First-principles data

Formula & System & Functional & Remark & Mean Br-Ru ICOHP (added Br bonded to 3 Ru) [eV] & Mean Br-Ru bond order ICOBI (added Br bonded to 3 Ru) \\
\hline
ruthenium (10$\bar{1}$0) surface, bare before adsorption, with 13.1 × 10¹⁴ Br atoms/cm² adsorbed & 0.92 nm² cell & r2SCAN+rVV10 & a rebuilt layer, which a real surface needn't reach; from a provisional projection; r2SCAN+rVV10's magnetism here may be an artefact & -1.87 & 0.29 \\